Computed values

| compound | system | functional | remark | result |
|---|---|---|---|---|
| a-In2O3 | O atom (bonded to 3 In; 3.96 Å from the defect) at interstitial H (charge +1; as a hydroxyl; nearest metals In at 2.6 Å, In at 2.6 Å, In at 2.6 Å, In at 2.7 Å and In at 2.8 Å) | r²SCAN | such values missed their lab check; a learned potential made the glass | ¹⁷O C_Q 5.27 MHz; η_Q 0.61 |
| amorphous In-Ga-Zn-O (In:Ga:Zn = 5:1:3) | O atom (bonded to 1 Ga and 2 Zn; 3.95 Å from the defect) at two interstitial H from a split H2 (charge 0; as one H on metal and a hydroxyl; the metals nearest to either H are Zn at 1.7 Å, Zn at 2.0 Å, In at 2.5 Å, In at 2.6 Å and In at 2.6 Å) | HSE06 on r²SCAN geometries | such values missed their lab check; a learned potential made the glass | ¹⁷O C_Q 3.20 MHz |
| a-GaZnO (Ga:Zn = 1:1) | O atom (bonded to 2 Ga and 1 Zn; 2.90 Å from the defect) at interstitial H (charge -1; as H on metal; nearest metals Zn at 1.6 Å, Zn at 1.8 Å, Ga at 2.8 Å, Zn at 2.9 Å and Zn at 2.9 Å) | LAK on r²SCAN geometries | such values missed their lab check; a learned potential made the glass; usually not the lowest form at this charge | ¹⁷O C_Q 4.35 MHz |
| a-InZnO (In:Zn = 1:3) | O atom (bonded to 1 In and 3 Zn; 2.99 Å from the defect) at an O vacancy (charge +2; the missing O was bonded to 2 In and 1 Zn; nearest metals In at 2.4 Å, In at 2.4 Å, Zn at 2.7 Å, Zn at 3.0 Å and Zn at 3.4 Å) | r²SCAN | such values missed their lab check; a learned potential made the glass | ¹⁷O C_Q 2.35 MHz; η_Q 0.47 |
| amorphous In-Zn oxide (In:Zn = 2:1) | O atom (bonded to 4 In and 1 Zn; to 3 In and 1 Zn without the defect; 3.40 Å from the defect) at an O vacancy holding one H (charge -1; as H on metal; the missing O was bonded to 3 In and 1 Zn; nearest metals In at 1.8 Å, In at 2.3 Å, Zn at 2.7 Å, In at 3.7 Å and In at 3.8 Å) | r²SCAN | such values missed their lab check; a learned potential made the glass; it may ionize in a larger cell; metals trap two of the electrons, and in HSE06 such forms are almost never as stable as charge +1 | ¹⁷O C_Q -1.42 MHz; η_Q 0.32 |
| a-InZnO (In:Zn = 1:2) | O atom (bonded to 4 Zn; to 3 Zn without the defect; 3.98 Å from the defect) at interstitial H (charge -1; as a hydroxyl; nearest metals Zn at 2.4 Å, Zn at 2.5 Å, Zn at 2.5 Å, Zn at 2.5 Å and In at 3.1 Å) | HSE06 on r²SCAN geometries | such values missed their lab check; a learned potential made the glass; it may ionize in a larger cell; metals trap two of the electrons, and in HSE06 such forms are almost never as stable as charge +1; includes a lasting rearrangement of the glass | ¹⁷O C_Q -2.02 MHz |
| amorphous In-Ga-Zn-O (In:Ga:Zn = 1:3:6) | O atom (bonded to 1 In and 3 Zn; 2.94 Å from the defect) at interstitial H (charge -1; as H on metal; nearest metals In at 1.8 Å, Zn at 1.9 Å, Zn at 2.5 Å, Zn at 3.0 Å and Zn at 3.0 Å) | r²SCAN | such values missed their lab check; a learned potential made the glass; usually not the lowest form at this charge | ¹⁷O C_Q 1.98 MHz; η_Q 0.85 |
| amorphous In-Ga-Zn-O (In:Ga:Zn = 5:1:6) | O atom (bonded to 2 In and 2 Zn; 2.84 Å from the defect) at interstitial H (charge +1; as a hydroxyl; nearest metals Zn at 2.4 Å, In at 2.5 Å, In at 2.6 Å, In at 2.7 Å and In at 3.0 Å) | r²SCAN | such values missed their lab check; a learned potential made the glass; the structure isn't a minimum in HSE06 | ¹⁷O C_Q 1.70 MHz; η_Q 0.19 |
| a-GaZnO (Ga:Zn = 1:5) | O atom (bonded to 4 Zn; 3.07 Å from the defect) at interstitial H (charge -1; as a hydroxyl; nearest metals Zn at 2.2 Å, Zn at 2.4 Å, Zn at 2.4 Å, Zn at 2.4 Å and Zn at 2.8 Å) | r²SCAN | such values missed their lab check; a learned potential made the glass; it may ionize in a larger cell; metals trap two of the electrons, and in HSE06 such forms are almost never as stable as charge +1; includes a lasting rearrangement of the glass | ¹⁷O C_Q -3.06 MHz; η_Q 0.20 |
| amorphous In-Ga-Zn-O (In:Ga:Zn = 2:1:3) | O atom (bonded to 1 In and 3 Zn; 2.00 Å from the defect) at interstitial H (charge +1; as a hydroxyl; nearest metals In at 2.5 Å, Zn at 2.6 Å, In at 2.6 Å, Zn at 2.7 Å and Zn at 2.8 Å) | r²SCAN | such values missed their lab check; a learned potential made the glass | ¹⁷O C_Q 2.44 MHz; η_Q 0.80 |
| a-InZnO (In:Zn = 5:1) | O atom (bonded to 4 In; 3.47 Å from the defect) at an O vacancy with one H 2.1 Å away (charge -1; as H on metal; the missing O was bonded to 3 In; the metals nearest to the vacant site are In at 1.7 Å, In at 1.8 Å, In at 2.2 Å, In at 3.6 Å and In at 3.9 Å) | HSE06 on r²SCAN geometries | such values missed their lab check; a learned potential made the glass; the structure isn't a minimum in HSE06; metals trap two of the electrons, and in HSE06 such forms are almost never as stable as charge +1 | ¹⁷O C_Q 3.69 MHz |
| amorphous In-Ga-Zn oxide (In:Ga:Zn = 2:3:1) | O atom (bonded to 1 In and 2 Ga at 1.84 to 2.20 Å), defect-free, quenched sample 7 | r²SCAN with semicore states | such values missed their lab check; a learned potential made the glass | ¹⁷O C_Q 4.59 MHz |